DFT results

* LaTaO4 (space group Cmc21): DFT (PBEsol) electron effective mass m* 1.47 m_e
* C7H8N4S (space group P2_1, no. 4), at 1 gigapascals: GLLB-SC electron effective mass m* 5.99 m_e
* LiZrRhPb (space group F-43m): rVV10 electron effective mass m* 2.42 m_e
* strontium lanthanum tantalum oxide Sr2LaTaO6 (space group C2/m, no. 12), -2% biaxial strain parallel to (001): r2SCAN meta-GGA electron effective mass m* 0.77 m_e
* TiSi4C5 (space group R3m, no. 160), +1% [1-100] uniaxial strain: GFN1-xTB (tight binding) electron effective mass m* 1.43 m_e
* lanthanum titanium oxide La4Ti3O12 (space group R-3, no. 148), -3% (11-20) biaxial strain, out-of-plane dimension fixed: r2SCAN meta-GGA electron effective mass m* 1.31 m_e
* Ti2Si5C7 (space group R3m, no. 160), -0.75% biaxial strain parallel to (0001): r2SCAN meta-GGA electron effective mass m* 0.53 m_e
* GaAlSTeSe (space group P1, no. 1), -1% biaxial strain parallel to (100): DFT (PBEsol) electron effective mass m* 0.25 m_e
* C3H5NSe2 (space group P-1, no. 2): HSE06+D3(BJ) electron effective mass m* 3.00 m_e
* rubidium titanium tungsten nitride Rb2TiWN4 (space group I-4, no. 82), +2% biaxial strain parallel to (001): HSE06 hybrid DFT electron effective mass m* 0.53 m_e
* Ag3NbSe3Te (space group R3m, no. 160): DFT (PBEsol) electron effective mass m* 1.12 m_e
* cesium mercury thallium chloride CsHgTlCl6 (space group P312, no. 149): HSE12s electron effective mass m* 0.88 m_e
* C5H8Se3 (space group C2/c, no. 15), keeping the C5H8Te3 lattice: rVV10 electron effective mass m* 2.26 m_e
* C8H6N2S6 (space group P2_1/c, no. 14), at 0.5 gigapascals: DFT-LDA electron effective mass m* 0.76 m_e
* GeTiO3 (space group I4/m, no. 87): r2SCAN meta-GGA electron effective mass m* 0.89 m_e
* MgZrCoIn (space group F-43m), on the lattice of MgZrIrIn: rev-vdW-DF2+SOC (remark: doubtful) electron effective mass m* 1.28 m_e
* GeS2 (space group P42/nmc), at 4 GPa: mTASK electron effective mass m* 0.27 m_e
* Mg2CoAs2O8 (space group P-1, no. 2): r2SCAN meta-GGA (remark: doubtful) electron effective mass m* 1.57 m_e
* C16H6S6 (space group C2/c, no. 15), at 3 gigapascals: r2SCAN+D3(BJ)-ATM electron effective mass m* 2.14 m_e
* K2Na3Br5 (space group C2/m): mTASK electron effective mass m* 0.45 m_e
* lead magnesium selenide Pb2MgSe3 (space group Immm, no. 71), +2% biaxial strain parallel to (001): DFT (PBEsol) (remark: doubtful) electron effective mass m* 0.18 m_e
* cesium calcium bismuth bromide CsCaBiBr6 (space group P-31m, no. 162): r2SCAN meta-GGA electron effective mass m* 1.11 m_e
* InVO4 (space group I41/a): SCAN+rVV10 electron effective mass m* 1.14 m_e
* H5NCl2 (space group Imm2, no. 44): DFT-LDA electron effective mass m* 0.46 m_e
* K3SbO4 (space group P-43n, no. 218), -4.5% (001) biaxial strain, out-of-plane dimension fixed: DFT (PBEsol) electron effective mass m* 0.49 m_e
* C6H18B3Cl6N3Pb3 (space group R3c): DFT-LDA electron effective mass m* 0.86 m_e
* C14H8Se2 (space group P2_1/c, no. 14): TASK electron effective mass m* 2.44 m_e
* bismuth niobium oxide Bi3NbO7 (space group C222_1, no. 20), +0.8% biaxial strain parallel to (010): r2SCAN meta-GGA electron effective mass m* 0.65 m_e
* Sr5N2Se2 (space group C2/m, no. 12), at 4 gigapascals: HSE06 hybrid DFT electron effective mass m* 0.29 m_e
* CsSbF4 (space group C2, no. 5): r2SCAN meta-GGA electron effective mass m* 1.30 m_e
* AuAl2S3I (space group Cm, no. 8): r2SCAN meta-GGA electron effective mass m* 0.24 m_e
* rubidium copper rhodium fluoride Rb2CuRhF6 (space group Fm-3m, no. 225): TASK electron effective mass m* 1.25 m_e